1. tetragonal ScPt₂Si₂ [P4/nmm, tetragonal], (100) surface plane, 5.8 Å slab: HSE06 E_vac − E_F 4.61 eV
2. tin(II) oxide, nitrogen substitutional on oxygen in a sheet, 25% N substitution: r2SCAN+rVV10 E_vac − E_F 5.09 eV
3. orthorhombic Ta₄Ga₂N [Pbam, orthorhombic], (100) surface plane, 10.8 Å slab: r²SCAN E_vac − E_F 4.40 eV
4. ScNiAl4 [P21/m], (110) surface, 3.8 Å film: r²SCAN E_vac − E_F 4.23 eV
5. rhombohedral LaNiAl₄Ge₂ [R-3m, rhombohedral], (10-10) surface plane, 5.9 Å slab: MS0 E_vac − E_F 4.05 eV
6. tetragonal Pt₃CuAl₂ [P4/mmm, tetragonal], (110) surface plane, 8.0 Å slab: r2SCAN+SOC E_vac − E_F 4.97 eV
7. SrZnSb2 [I4/mmm], (100) surface, 8.7 Å film: GGA-PBEsol (remark: doubtful) E_vac − E_F 3.81 eV
8. orthorhombic La₆ZnIn₅ [Cmmm, orthorhombic], (010) surface plane, 16.4 Å slab: SOGGA (remark: doubtful: the cells may differ in a second way, such as a distortion that only some of them made, so their differences needn't come from the stated change) E_vac − E_F 3.01 eV
9. hexagonal Ti₂PBi [P6₃/mmc, hexagonal], (11-20) surface plane, 9.1 Å slab: r2SCAN+SOC E_vac − E_F 4.19 eV
10. Co3Al [Fm-3m], (110) surface, 5.9 Å film: r²SCAN E_vac − E_F 4.89 eV
11. tetragonal MgPt₅Al₂ [I4/mmm, tetragonal], (100) surface plane, 6.0 Å slab: GGA-PBEsol E_vac − E_F 4.85 eV
12. trigonal Rh₇Co₂ [P-31m, trigonal], (0001) surface plane, 12.8 Å slab: optB86b-vdW (remark: not the ground state) E_vac − E_F 5.30 eV
13. PtSi, (101) film, about 8 Å thick: GGA-PBEsol E_vac − E_F 4.73 eV
14. Ti₄MnIr, slab model of the (110) surface, t ≈ 8 Å, outermost Ir atoms replaced with Co: HISS E_vac − E_F 4.22 eV
15. monoclinic BaSr₄Ca₈ [C2/m, monoclinic], (100) surface plane, 6.3 Å slab: r²SCAN E_vac − E_F 2.67 eV
16. LaNiCuSi₂, slab model of the (100) surface, ≈8-Å-thick layer with the outermost Cu substituted by Ag, indices in the ordered crystal's lattice basis: HISS+SOC E_vac − E_F 4.11 eV
17. trigonal Hf₂VCN₂ [P3m1, trigonal], (11-20) surface plane, 7.9 Å slab: HSE06 E_vac − E_F 3.23 eV
18. monoclinic Ca₂RuSi₂ [C2/m, monoclinic], (010) surface plane, 4.3 Å slab: HSE06 E_vac − E_F 2.32 eV
19. trigonal PtCu₄Ga [P-3m1, trigonal], (10-10) surface plane, 7.2 Å slab: GGA-PBEsol E_vac − E_F 4.93 eV
20. Mg4In3 [P63/m], (0001) surface, 10.6 Å film: HISS E_vac − E_F 3.78 eV
21. hexagonal Ti₂Co₃Si [P6₃/mmc, hexagonal], (10-10) surface plane, 12.4 Å slab: HISS (remark: doubtful: the run may have ended in a false, metastable or unconverged electronic or spin state) E_vac − E_F 4.34 eV
22. AgIn5, (010) film, about 13 Å thick, with Pb for the outermost In: MS0 E_vac − E_F 3.69 eV
23. BaRh₂In₅, slab model of the (010) surface, ≈8-Å-thick layer with the outermost In substituted by Ga, indices in the ordered crystal's lattice basis: HSE06 E_vac − E_F 3.85 eV
24. monoclinic Y₃Zn₂Si₄ [C2/m, monoclinic], (010) surface plane, 8.1 Å slab: optB88-vdW E_vac − E_F 4.32 eV
25. hexagonal Ti₂Al [P6₃/mmc, hexagonal], (10-10) surface plane, 15.6 Å slab: HSE12s E_vac − E_F 4.00 eV
26. Sc2Au3Ag [P4mm], (110) surface, 7.4 Å film: HSEsol E_vac − E_F 4.21 eV
27. orthorhombic VSnS₄ [Imma, orthorhombic], (110) surface plane, 4.9 Å slab: GGA-PBEsol E_vac − E_F 5.36 eV
28. orthorhombic SrZnGa [Imm2, orthorhombic], (100) surface plane, 9.2 Å slab: GGA-PBEsol E_vac − E_F 3.39 eV
29. rhombohedral Bi₂AsTe [R-3m, rhombohedral], (10-10) surface plane, 3.9 Å slab: v2-sregTM E_vac − E_F 4.73 eV
30. cubic K₂VBr₆ [Fm-3m, cubic], (111) surface plane, 5.9 Å slab: BEEF-vdW E_vac − E_F 5.89 eV
31. tetragonal HfTi₂C₃ [I4/mmm, tetragonal], (110) surface plane, 13.3 Å slab: r2SCAN+SOC E_vac − E_F 4.29 eV
32. orthorhombic Y₂CuTe [Cmcm, orthorhombic], (110) surface plane, 7.9 Å slab: LDA E_vac − E_F 3.28 eV